Cu2Ga2Sn [P-3m1] was studied in DFT-r2SCAN, where its DOS within ~0.2 eV of EF equals 0.331 states/eV per atom, its intraband plasma frequency ωp (isotropic average) equals 8.421 eV, its ωp (basal plane) equals 8.037 eV, its Drude ħω_p (c-axis component) equals 9.141 eV, its mean ρ0 × λ over crystal directions equals 8.603 10⁻¹⁶ Ω m² and its ab-plane ρ × λ equals 9.411 10⁻¹⁶ Ω m².
Within DFT-r2SCAN, P-Ti3AlC (+2.25% uniaxial strain along [110], other dimensions held) is found to have a DOS within ~0.2 eV of EF of 0.600 states/eV per atom, an E_strained − E_unstrained of 6.504 meV/atom and a uniaxial stress (tension positive) of 6.205 GPa.
Within mBEEF, cubic HfAuCu4 [F-43m, No. 216] (+2% biaxial strain in the (001) plane) is found to have a DOS within ~0.2 eV of EF of 0.494 states/eV per atom.
HfNi2P2 [I4/mmm] was studied in SCAN, where its DOS within ~0.2 eV of EF equals 0.310 states/eV per atom.
tetragonal CoNiCd2 [P4/mmm, No. 123] was studied in DFT-PBEsol, where its DOS within ~0.2 eV of EF equals 1.112 states/eV per atom, its mean magnitude of the group velocity on the Fermi surface equals 2.460 10⁵ m/s, its electron spin polarization in an energy window around EF equals -68.27 %, its G_Hill equals 42.31 GPa, its Hill-averaged Young's modulus equals 114.5 GPa and its c11 equals 182.1 GPa.
Within DFT-PBEsol, monoclinic TaSnSi2CGe3 [Cm, No. 8] is found to have a DOS within ~0.2 eV of EF of 0.322 states/eV per atom, a G_Hill of 25.84 GPa, a Hill-averaged Young's modulus of 69.95 GPa, a νH of 0.354, a polycrystalline longitudinal elastic wave velocity vl of 4.399 km s⁻¹ and a speed of sound (shear waves, polycrystal) of 2.093 km s⁻¹.
TiNbAl [P63/mmc] was studied in DFT-HSE06, where its DOS within ~0.2 eV of EF equals 0.287 states/eV per atom, its G_Hill equals 88.64 GPa, its Hill-averaged Young's modulus equals 222.5 GPa, its c11 equals 285.2 GPa, its c12 equals 103.0 GPa and its c13 equals 72.57 GPa.
Within DFT-PBEsol, cubic TiMo2Ru [F-43m, No. 216] (at 9 GPa) (remark: doubtful) is found to have a DOS within ~0.2 eV of EF of 0.562 states/eV per atom.